{"compound": "InAlSb2", "space_group": "R3m", "system": "+1.6% uniaxial strain along [11-20]", "method": "LDA", "volume [A^3/atom]": 31.2}
{"compound": "rhombohedral In4AlN4Sb", "space_group": "R3m, #160", "method": "GGA-PBEsol", "volume [A^3/atom]": 17.6}
{"compound": "tetragonal O", "space_group": "P4_2/mnm, #136", "system": "external pressure of 1.5 GPa", "method": "LDA", "volume [A^3/atom]": 13.0}
{"compound": "HfZrSi2O8", "space_group": "I-4", "method": "GGA-PBEsol", "volume [A^3/atom]": 9.7}
{"compound": "NaLaLi2Cl6", "space_group": "R3", "method": "PET-OMAD-S (machine-learned potential)", "volume [A^3/atom]": 23.1}
{"compound": "cubic MgNi3S4", "space_group": "P-43m, #215", "method": "optB88-vdW", "volume [A^3/atom]": 17.3}
{"compound": "tetragonal Ti2RuZn", "space_group": "P4/mmm, #123", "system": "-2% strain applied along the [001] axis", "method": "r²SCAN", "volume [A^3/atom]": 14.7}
{"compound": "Rh3CuGa2", "space_group": "P-3m1", "method": "HSE", "volume [A^3/atom]": 13.2}